Y2PdCuAl4 [Amm2, orthorhombic] was studied in PBEsol, where its near-Fermi-level density of states (DOS, window half-width ≈ 0.2 eV) equals 0.303 states/eV per atom, its G_VRH equals 59.69 GPa, its Hill-averaged Young's modulus equals 148.8 GPa, its ν_VRH equals 0.246, its polycrystalline P-wave velocity equals 5.829 km/s and its speed of sound (shear waves, polycrystal) equals 3.381 km/s.

Within PBEsol, GdYNb2O8 [I-4m2, tetragonal] is found to have a hole effective mass (harmonic mean over directions) of 1.595 m₀, a maximum local spin moment of 6.786 μ_B and an enthalpy of mixing ΔH_mix from the I41/amd end members GdNbO4 and YNbO4 of 0.804 meV atom⁻¹.

Within r2SCAN, a substitutional Pb impurity at the Ni site (Pb_Ni) in PdNiGe [P4/nmm, tetragonal] (on 1 of 8 sublattice sites) is found to have a substitution energy E_sub of 4.5 eV.

Within HSE06, a neutral Si vacancy (V_Si) in YTiSi2O7 [C2, monoclinic] (simulation box of 33 atoms) is found to have a mean radial displacement of the defect's first coordination shell (positive outward) of 0.314 angstrom and a greatest distance moved by any host atom of 0.753 angstrom.

Within N12-SX, a SrSiAs2(110) slab [I-42d, tetragonal] (7.5-Å-thick slab) is found to have a conduction band minimum below the vacuum level of 2.4 eV.

rhombohedral perovskite PrAlO3 was studied in r2SCAN, where its magnetization M equals 0.4 μB/atom.

A substitutional Sb impurity at the Sn site (Sb_Sn) in RhSn2 [Fm-3m, cubic] (on 1 of 16 sublattice sites) was studied in r2SCAN, where its near-Fermi-level density of states (DOS, window half-width ≈ 0.4 eV) equals 0.342 states/eV per atom.

Within PBEsol, MnFe2Ni [I4/mmm, tetragonal] (remark: doubtful) is found to have a cell length a of 3.455 angstrom, a lattice constant c of 7.150 angstrom, a theoretical density of 8.770 g/cm^3, an average distance from each atom to its closest neighbor of 2.443 angstrom and a closest atom–atom distance of 2.443 angstrom.